DFT (PBEsol) gives Co substituting for Pd (6-fold site) in La₆Pd₁₃Zn₄ (space group Im3̄m, cubic) (1 of 26 replaced) a density of states within about 0.4 eV of the Fermi level of 0.384 states/eV per atom.
DFT (PBEsol) gives a neutral C interstitial in Ta₆NbMo (space group Cmmm, orthorhombic) (32 atoms per supercell) a density of states within about 0.4 eV of the Fermi level of 1.060 states/eV per atom.
HSE06 hybrid DFT gives Sb substituting for Si (next to 2 Ag and 1 Si) in Y₃Ag₂Si₄ (space group C2/m, monoclinic) (1 of 12 replaced) a density of states within about 0.4 eV of the Fermi level of 0.286 states/eV per atom.
r2SCAN+rVV10+SOC gives Se substituting for Te (next to 6 Te) in PbTe₃ (space group P4/nmm, tetragonal) (1 of 24 replaced) a density of states within about 0.4 eV of the Fermi level of 0.427 states/eV per atom.
r2SCAN+SOC predicts that Ti substituting for Zr (next to 2 C and 4 N) in Hf3Zr3CN3 (space group P1) (1 in 9) has a density of states within about 0.4 eV of the Fermi level of 0.527 states/eV per atom.
vdW-DF-cx predicts that PdPt₂F₉ (space group P321, trigonal) (remark: doubtful: it relaxed to a cell whose proportions differ from the given one's by over 8%) has a density of states within about 0.4 eV of the Fermi level of 0.505 states/eV per atom.
r2SCAN meta-GGA gives Au substituting for Mg in MgSn₂ (space group P6̄2m, hexagonal) (1 of 12 replaced) a density of states within about 0.4 eV of the Fermi level of 0.444 states/eV per atom.
r2SCAN+rVV10 predicts that a neutral N interstitial in MnFe₂PtNi₁₂ (space group I4/mmm, tetragonal) (32 atoms per supercell) has a density of states within about 0.4 eV of the Fermi level of 0.750 states/eV per atom, a spin polarisation near the Fermi level of -55.09 %, a net spin moment of the cell of 36.33 μB and a largest spin moment on one atom of 3.734 μB.
WC gives a neutral Ga-site vacancy (site 2 of 8) in Ga₈N₃P₃Sb₂ (space group Pm, monoclinic) (32 atoms per supercell) a density of states within about 0.4 eV of the Fermi level of 0.137 states/eV per atom.
BEEF-vdW predicts that a neutral Nb-on-Ru antisite defect (4-fold site) in Nb₃Ru₅B₂ (space group P4/mbm, tetragonal) (40 atoms per supercell) has a density of states within about 0.4 eV of the Fermi level of 0.390 states/eV per atom.
r2SCAN meta-GGA predicts that a neutral Pt-on-Ni antisite (site 2 of 2) in PtNi2Ga (space group I-4m2) (32-atom cell) has a density of states within about 0.4 eV of the Fermi level of 1.107 states/eV per atom.
DFT (PBEsol) predicts that Cr substituting for Ti (3-fold site) in Ti3C2Si (space group P63/mmc) (1 in 24) has a density of states within about 0.4 eV of the Fermi level of 0.348 states/eV per atom.